Simulation summary

CdHgSSe (Ima2, no. 46), (001) in-plane biaxial strain of +2% by Stillinger-Weber (force field) → energy relative to the unstrained cell 5.630 meV/atom, mean in-plane stress, positive in tension 1.674 GPa
La2Pd4Al3Si (lanthanum palladium aluminum silicide) (P-4m2, no. 115), (100) in-plane biaxial strain of +2.4% by PET-MAD-S 1.6 (machine-learned potential) → energy relative to the unstrained cell 10.56 meV/atom, mean in-plane stress, positive in tension 3.486 GPa
NaCuSe (Cmme), +1% biaxial strain in the (001) plane by AM05 → energy relative to the unstrained cell 0.170 meV/atom, mean in-plane stress, positive in tension 0.217 GPa
intermetallic Fe5Co2 (C2/m, no. 12), [010] axis strained uniaxially by +3% by MACE-MPA-0 (machine-learned potential) → energy relative to the unstrained cell 5.261 meV/atom, uniaxial stress, positive in tension 4.614 GPa
beta-magnesium molybdate (C2/m, no. 12), +4.5% strain along [100], no Poisson relaxation by DFT (PBEsol) → energy relative to the unstrained cell 11.03 meV/atom, uniaxial stress, positive in tension 6.032 GPa
Cd4Zn2S3Te3 (Cm, no. 8), (001) in-plane biaxial strain of -1% by PET-OMat-S (machine-learned potential) → energy relative to the unstrained cell 1.648 meV/atom, mean in-plane stress, positive in tension -0.926 GPa
intermetallic Cu3AuSn6 (R-3m, no. 166), [0001] axis strained uniaxially by -3% by PET-MAD-S 1.6 (machine-learned potential) → energy relative to the unstrained cell 4.168 meV/atom, uniaxial stress, positive in tension -1.968 GPa
InGeP (P3m1, no. 156), (0001) in-plane biaxial strain of -0.75% by DFT (PBEsol) → energy relative to the unstrained cell 1.314 meV/atom, mean in-plane stress, positive in tension -1.062 GPa
intermetallic MnFeCo3Ni3 (Cccm, no. 66), (001) in-plane biaxial strain of +1% by MACE-MPA-0 (machine-learned potential) → energy relative to the unstrained cell 1.533 meV/atom, mean in-plane stress, positive in tension 2.107 GPa
Sn4Si9C (Cm, no. 8), +1.6% strain along [001], no Poisson relaxation by HISS+SOC → energy relative to the unstrained cell 3.349 meV/atom, uniaxial stress, positive in tension 3.074 GPa
alpha-B2O3 (P3121), +1.5% uniaxial strain along [0001] by MACE-MPA-0 (machine-learned potential) → energy relative to the unstrained cell 0.163 meV/atom, uniaxial stress, positive in tension 0.344 GPa
Hf2TiS4Se2 (Cm, no. 8), (001) in-plane biaxial strain of -0.5% by r2SCAN+D3(BJ) → energy relative to the unstrained cell 0.690 meV/atom, mean in-plane stress, positive in tension -0.863 GPa
BaPtGe (P213), -2% biaxial strain in the (001) plane by PET-OMat-S (machine-learned potential) → energy relative to the unstrained cell 3.484 meV/atom, mean in-plane stress, positive in tension -0.847 GPa
calcium stannate (CaSnO3) (R-3, no. 148), +2.25% shear, axes [1-100] and [11-20] by rigid-ion Morse (force field) → energy relative to the unstrained cell 1.447 meV/atom, shear stress 1.543 GPa
BaSrHfS4 (barium strontium hafnium sulfide) (Cmmm, no. 65), (001) in-plane biaxial strain of -0.5% by PET-MAD-S 1.6 (machine-learned potential) → energy relative to the unstrained cell 0.443 meV/atom, mean in-plane stress, positive in tension -0.539 GPa
kesterite-type CZTS, ε_biax = +2.4% in the (110) plane, all other strains zero by DFT (PBEsol) → energy relative to the unstrained cell 11.64 meV/atom, mean in-plane stress, positive in tension 3.949 GPa